When a (211)-oriented surface of As4 Ba4 O3 Zn5 (Pmna, no. 53) is calculated with r2SCAN meta-GGA (remark: may be polar), the surface energy σ is 0.72 J m⁻².

We ran r2SCAN meta-GGA on a (11-21)-oriented surface of Al2 Ir1 Ta3 (P6/mmm, no. 191) and found that its surface energy σ is 2.42 J m⁻².

When a (10-10)-oriented surface of tricopper arsenide (P63/mmc, no. 194) is calculated with r2SCAN+rVV10, the surface energy σ is 0.99 J m⁻².

When a (10-15)-oriented surface of B10 Hf7 N2 (P-6m2, no. 187) is calculated with r2SCAN meta-GGA, the surface energy σ is 2.91 J m⁻².

When a (118)-oriented surface of Co1 Fe4 (I4/mmm, no. 139) is calculated with r2SCAN meta-GGA, the surface energy σ is 2.89 J m⁻².

When a (112)-oriented surface of Al1 B1 Ni1 O4 (Pnma, no. 62) is calculated with r2SCAN+U, the surface energy σ is 1.59 J m⁻².

When a (021)-oriented surface of Ni2 Rh3 Ta10 (Pnnm, no. 58) (nonmagnetic calculation) is calculated with r2SCAN meta-GGA, the surface energy σ is 2.86 J m⁻².

We ran r2SCAN meta-GGA on a (211)-oriented surface of potassium bismuthate (Pn-3, no. 201) (remark: perhaps lowered by a distortion) and found that its surface energy σ is 0.69 J m⁻².

When a (101)-oriented surface of bismuth phosphate (I41/amd, no. 141) is calculated with r2SCAN meta-GGA, the surface energy σ is 0.56 J m⁻².

We ran r2SCAN meta-GGA on a (01-12)-oriented surface of cadmium orthoborate (R-3c, no. 167) and found that its surface energy σ is 0.38 J m⁻².

When a (10-1)-oriented surface of Ir2 Si1 (P2/m, no. 10) is calculated with r2SCAN meta-GGA, the surface energy σ is 1.97 J m⁻².

When a (201)-oriented surface of As2 Be1 Ga2 Te2 Zn1 (P2221, no. 17) is calculated with r2SCAN meta-GGA, the surface energy σ is 0.54 J m⁻².

We ran r2SCAN meta-GGA on a (221)-oriented surface of lithium orthotitanate (Cmcm, no. 63) and found that its surface energy σ is 0.77 J m⁻².

We ran r2SCAN+rVV10 on a (001)-oriented surface of Ag12 Cu10 I32 Li12 Te3 (P2, no. 3) and found that its surface energy σ is 0.07 J m⁻².

When a (010)-oriented surface of manganese monosilicide (Pnma, no. 62) is calculated with r2SCAN meta-GGA, the surface energy σ is 1.62 J m⁻².

We ran r2SCAN meta-GGA on a (001)-oriented surface of Bi1 La3 O4 Se3 (Amm2, no. 38) and found that its surface energy σ is 0.65 J m⁻².